## the reaction CH3CH(CH3)OH* → CH3CH(CH2)OH* + H* on Rh(111) precovered with 3.0 CH2CHCH2 per nm², 1.01 nm² cell
harmonic transition-state theory on optB88-vdW//rev-vdW-DF2 results
remark: the same calculation in rev-vdW-DF2 missed its lab check on clean surfaces' barriers; may be too fast, as any rise to the separated fragments isn't counted
log₁₀ of the forward rate constant k_f (s⁻¹) at 200 °C: 3.3
log₁₀ of the forward rate constant k_f (s⁻¹) at 300 °C: 4.9
log₁₀ of the forward rate constant k_f (s⁻¹) at 400 °C: 6.0

## reaction Ir(acac)(CO)2* + O* → Ir(CH3C(O)CC(CH3)O)(CO)2* + OH* on Ir(111) precovered with 7.4 O per nm², 1.61 nm² cell, acac: acetylacetonate
harmonic transition-state theory on r2SCAN+rVV10//rev-vdW-DF2 results
remark: the same calculation in rev-vdW-DF2 missed its lab check on clean surfaces' barriers; the barrier may be far too high, as the path may not begin at the reactant's lowest pose; may be too fast, as any rise to the separated fragments isn't counted
log10 of the site-normalized forward rate constant in s⁻¹ at unit coverages, 200 °C: -8.2
log10 of the site-normalized forward rate constant in s⁻¹ at unit coverages, 300 °C: -4.7
log10 of the site-normalized forward rate constant in s⁻¹ at unit coverages, 400 °C: -2.3

## surface reaction Ti(CH3)Cl3_ads + H_ads → TiCl3_ads + CH4_ads on Al-terminated Al3Ti(110)
harmonic transition-state theory on rev-vdW-DF2 results
remark: this method missed its lab check on barriers; the barrier may be far too high, as the path may not begin at the reactant's lowest pose
log10 of the site-normalized forward rate constant in s⁻¹ at unit coverages, 200 °C: 3.3
log10 of the site-normalized forward rate constant in s⁻¹ at unit coverages, 300 °C: 5.1
log10 of the site-normalized forward rate constant in s⁻¹ at unit coverages, 400 °C: 6.4
lg(k_rev/s⁻¹) at 300 °C, site-normalised, unit coverages: 1.2

## HCOOH(a) → COOH(a) + H(a) on the Ru(10-15) surface with a preadsorbed oxygen density of 8.9 atoms/nm², supercell area of 1.35 nm²
harmonic transition-state theory on rev-vdW-DF2 results
remark: this method missed its lab check on clean surfaces' barriers; the layer rearranges into a higher form than its reference, and a lower one may exist; the search may have missed a lower arrangement of the layer
log₁₀ of the forward rate constant k_f (s⁻¹) at 200 °C: 3.1
log₁₀ of the forward rate constant k_f (s⁻¹) at 300 °C: 4.7
log₁₀ of the forward rate constant k_f (s⁻¹) at 400 °C: 5.9
lg(k_rev/s⁻¹) at 300 °C, site-normalised, unit coverages: 7.3

## breakdown of Al(CH3)3* into Al(CH3)2* and CH3* on an Mo(110) surface carrying a preadsorbed O layer of 6.2 atoms per nm², supercell area of 1.12 nm²
harmonic transition-state theory on rev-vdW-DF2 results
remark: this method missed its lab check on clean surfaces' barriers; an adsorbed state may be short-lived; may be too fast, as any rise to the separated fragments isn't counted
log₁₀ of the forward rate constant k_f (s⁻¹) at 200 °C: 12.5
log₁₀ of the forward rate constant k_f (s⁻¹) at 300 °C: 12.5
log₁₀ of the forward rate constant k_f (s⁻¹) at 400 °C: 12.6

## dissociation of adsorbed Si2Cl6 into adsorbed SiCl2SiCl3 and Cl on the Si-terminated C54-TiSi2(111) surface precovered with 3.7 N(CH3)2/nm², supercell area of 1.36 nm²
harmonic transition-state theory on r2SCAN+rVV10//rev-vdW-DF2 results
remark: the same calculation in rev-vdW-DF2 missed its lab check on clean surfaces' barriers; the barrier may be too low, as DFT didn't follow the whole path; may be too fast, as any rise to the separated fragments isn't counted
log₁₀ of the forward rate constant k_f (s⁻¹) at 200 °C: 2.0
log₁₀ of the forward rate constant k_f (s⁻¹) at 300 °C: 4.0
log₁₀ of the forward rate constant k_f (s⁻¹) at 400 °C: 5.4
log10 γ (reaction probability per gas-phase collision with the surface, no blocking by the layer, 300 °C): -8.8

## reaction Co(iPr-amd)2* → Co(iPr-amd)* + iPr-amd* on Si-terminated CoSi2(111) precovered with 6.1 Co per nm², 1.49 nm² cell, iPr-amd: N,N'-diisopropylacetamidinate
harmonic transition-state theory on rev-vdW-DF2 results
remark: this method missed its lab check on clean surfaces' barriers; the program warned about an electronic state; DFT didn't follow the whole path; may be too fast, as any rise to the separated fragments isn't counted
log₁₀ of the forward rate constant k_f (s⁻¹) at 200 °C: 9.1
log₁₀ of the forward rate constant k_f (s⁻¹) at 300 °C: 9.9
log₁₀ of the forward rate constant k_f (s⁻¹) at 400 °C: 10.5

## reaction ZrCp2Cl2* → ZrCp2Cl* + Cl* on Si-terminated ZrSi2(021) (axes c < a < b)
harmonic transition-state theory on r2SCAN+rVV10//rev-vdW-DF2 results
remark: the same calculation in rev-vdW-DF2 missed its lab check on barriers; DFT didn't follow the whole path
log₁₀ of the forward rate constant k_f (s⁻¹) at 200 °C: 9.1
log₁₀ of the forward rate constant k_f (s⁻¹) at 300 °C: 9.7
log₁₀ of the forward rate constant k_f (s⁻¹) at 400 °C: 10.2
lg(k_rev/s⁻¹) at 300 °C, site-normalised, unit coverages: 5.9
log10 of the probability of reaction per surface impingement from the gas at 300 °C: -0.1

## dissociation of adsorbed SiHBr3 into adsorbed SiHBr2 and Br on Mo/Si-terminated tetragonal MoSi2(110)
harmonic transition-state theory on r2SCAN+rVV10//rev-vdW-DF2 results
remark: the same calculation in rev-vdW-DF2 missed its lab check on barriers; it probably has a faster way to split; the saddle is mainly another motion than the bond's breaking; further bonds break past the saddle
log₁₀ of the forward rate constant k_f (s⁻¹) at 200 °C: 9.9
log₁₀ of the forward rate constant k_f (s⁻¹) at 300 °C: 10.5
log₁₀ of the forward rate constant k_f (s⁻¹) at 400 °C: 10.9
lg(k_rev/s⁻¹) at 300 °C, site-normalised, unit coverages: 6.6
log10 of the probability of reaction per surface impingement from the gas at 300 °C: 0.0

## reaction Cu(P(CH3)3)(acac)* → Cu(acac)* + P(CH3)3* on Al/Cu-terminated η2-CuAl(001) (axes b < c < a), acac: acetylacetonate
harmonic transition-state theory on rev-vdW-DF2 results
remark: this method missed its lab check on barriers
log₁₀ of the forward rate constant k_f (s⁻¹) at 200 °C: 4.5
log₁₀ of the forward rate constant k_f (s⁻¹) at 300 °C: 5.9
log₁₀ of the forward rate constant k_f (s⁻¹) at 400 °C: 6.9
lg(k_rev/s⁻¹) at 300 °C, site-normalised, unit coverages: 4.4
log10 of the probability of reaction per surface impingement from the gas at 300 °C: 0.0

## the reaction HfCp2Cl2* → Hf(cyclo[CCHCHCHCH])CpCl2* + H* on Hf/N-terminated HfN(100)
harmonic transition-state theory on r2SCAN+rVV10//rev-vdW-DF2 results
remark: the same calculation in rev-vdW-DF2 missed its lab check on barriers; the barrier may be too low, as DFT didn't follow the whole path
log₁₀ of the forward rate constant k_f (s⁻¹) at 200 °C: 10.3
log₁₀ of the forward rate constant k_f (s⁻¹) at 300 °C: 10.6
log₁₀ of the forward rate constant k_f (s⁻¹) at 400 °C: 10.8
lg(k_rev/s⁻¹) at 300 °C, site-normalised, unit coverages: -8.1
log10 of the probability of reaction per surface impingement from the gas at 300 °C: 0.0

## splitting of surface-bound AlI3 into surface-bound AlI2 and I on the Al/Ni-terminated (110) face of NiAl already carrying 8.5 CO adsorbates per square nanometer, supercell area of 0.94 nm²
harmonic transition-state theory on rev-vdW-DF2 results
remark: this method missed its lab check on clean surfaces' barriers; may be too fast, as any rise to the separated fragments isn't counted
log₁₀ of the forward rate constant k_f (s⁻¹) at 200 °C: 4.5
log₁₀ of the forward rate constant k_f (s⁻¹) at 300 °C: 5.8
log₁₀ of the forward rate constant k_f (s⁻¹) at 400 °C: 6.7